Simulation summary

r²SCAN+D3(BJ) gives Pt<sub>3</sub>Cu<sub>2</sub> (space group R-3m) (at 16 gigapascals) a cell volume per atom of 13 Å^3/atom. sX-LDA predicts that K<sub>2</sub>HgSe<sub>2</sub> (space group I4/mmm) has a calculated direct gap E<sub>g</sub>,dir of 2.107 eV. DFT (r2SCAN) predicts that TiO2 (space group Pna21) (+1% uniaxial strain along [010]) has a static ε<sub>r</sub> of 7. When unstrained TiO2 (rutile, P42/mnm) is measured, the static permittivity is 100 (static). PET-OMAD-S (machine-learned potential) gives SrYPtGa (space group Amm2) a cell volume per atom of 25 Å^3/atom. r²SCAN+D3(BJ) predicts that In<sub>3</sub>AlS<sub>6</sub> (space group Cm) has an average electron effective mass of 0.58 m_0. r²SCAN+SOC predicts that Ti<sub>3</sub>Ir<sub>2</sub>NiZnAl<sub>2</sub> (space group Amm2) has a cell volume per atom of 15 Å^3/atom. DFT (r2SCAN) predicts that Pb3SnO6 (space group R-3) (+1% uniaxial strain along [11-20]) has a cell volume per atom of 14 Å^3/atom. DFT (LDA) predicts that Ca<sub>2</sub>ThS<sub>4</sub> (space group Cmmm) (under uniaxial strain of -1.5% in the [001] direction) has an elastic strain energy of 1.746 meV atom⁻¹ and a stress along the uniaxial loading direction (positive for tension) of -1.401 GPa. DFT-PBEsol predicts that Ga2In2TeS3Se2 (space group P1) (remark: doubtful) has a static ε<sub>r</sub> of 12. MACE-MPA-0 (machine-learned potential) gives LiSb<sub>3</sub>O<sub>4</sub>Cl<sub>2</sub> (space group Amm2) ((100) biaxial strain, ε<sub>∥</sub> = +3%, ε<sub>⊥</sub> = 0) an elastic strain energy of 9.621 meV atom⁻¹ and a mean in-plane stress (negative in compression) of 2.860 GPa. DFT (r2SCAN) predicts that Mg<sub>2</sub>In<sub>3</sub> (space group R-3m) has a cell volume per atom of 24 Å^3/atom. hybrid DFT (HSE06) gives Sc<sub>3</sub>Ti<sub>3</sub>Ru<sub>2</sub>Al<sub>4</sub> (space group I4/mmm) a cell volume per atom of 17 Å^3/atom. SevenNet-0 (machine-learned potential) predicts that SrCaAu2Ga2 (space group P-3m1) has a lowest ω<sub>opt</sub>(Γ) (< 0 if imaginary) of 42.07 cm⁻¹. hybrid DFT (HSE06) predicts that MgHfNi2 (space group Fm-3m) has a N(E) within ~0.2 eV of E<sub>F</sub> of 0.499 states/eV per atom, a Fermi-surface average of v<sub>F</sub> of 6.829 10⁵ m/s, a G<sub>H</sub> of 53.21 GPa, a VRH-averaged elastic modulus E of 140.8 GPa, an elastic stiffness constant C<sub>11</sub> of 185.7 GPa and an elastic stiffness constant C<sub>12</sub> of 105.6 GPa. hybrid DFT (HSE06) predicts that Cd<sub>2</sub>ZnTe<sub>3</sub> (space group P3m1) (remark: without LO-TO splitting) has a highest phonon wavenumber at q = 0 (without LO–TO splitting) of 178 cm⁻¹. SevenNet-0 (machine-learned potential) gives Cu2CdGeS3Se (space group Cm) (remark: without LO-TO splitting) a highest phonon wavenumber at q = 0 (without LO–TO splitting) of 321 cm⁻¹. hybrid DFT (HSE06) gives La<sub>3</sub>AuS<sub>6</sub> (space group P-1) (-1.2% biaxial strain parallel to (001)) a unit-cell edge length a of 4.509 Å, a cell parameter along the b axis of 6.767 Å, a length of lattice vector c of 8.664 Å, a density ρ of 5.205 g/cm^3, a mean NN distance of 2.595 Å and a min. S–1NN distance of 2.352 Å. DFT (r2SCAN) gives Ga5Al2P3Sb4 (space group R3m) (+3% biaxial strain in the (0001) plane) a lowest ω<sub>opt</sub>(Γ) (< 0 if imaginary) of 31.71 cm⁻¹. DFT (r2SCAN) predicts that Cu<sub>3</sub>Sc (space group I4/mmm) has a N(E) within ~0.2 eV of E<sub>F</sub> of 0.406 states/eV per atom, a Fermi-surface average of v<sub>F</sub> of 5.423 10⁵ m/s, an intraband plasma frequency ω<sub>p</sub> (isotropic average) of 5.043 eV, an ω<sub>p</sub> (basal plane) of 5.577 eV, a Drude plasma energy ħω_p along the c axis of 3.751 eV and a direction-averaged ρλ of 11.94 10⁻¹⁶ Ω m². hybrid DFT (HSE06) gives PdSn2 (space group Fm-3m) a bulk modulus B of 87 GPa. DFT (LDA) predicts that SnSTe (space group P6<sub>3</sub>mc) has a N(E) within ~0.2 eV of E<sub>F</sub> of 0.345 states/eV per atom. hybrid DFT (HSE06) predicts that LaPd<sub>2</sub>Al (space group P6<sub>3</sub>/mmc) (remark: doubtful: it includes the strain energy of another functional's geometry) has an E<sub>form</sub> of -1.0 eV/atom. DFT-PBEsol gives Ti<sub>4</sub>Zr (space group I4/m) an ab-plane ρ × λ of 11.05 10⁻¹⁶ Ω m², a ρλ along the c-axis of 11.20 10⁻¹⁶ Ω m², a Poisson's ratio (Voigt–Reuss–Hill average) of 0.350, a longitudinal sound speed in the polycrystalline material of 5.457 km s⁻¹, a polycrystalline transverse sound velocity of 2.624 km s⁻¹ and a Debye temperature derived from elastic moduli of 336.6 K. SCAN+rVV10 gives K<sub>3</sub>BiF<sub>6</sub> (space group R3) a calculated E<sub>gap</sub> of 5.2 eV.